Calculated properties

RPBE gives orthorhombic Ba4AlFeNb2O12 (Amm2) (remark: doubtful: it includes the strain energy of another functional's geometry) an energy relative to the composition-weighted average of Ba2FeNbO6 and Ba2AlNbO6 in their Pmm2 forms of -2.517 meV per atom.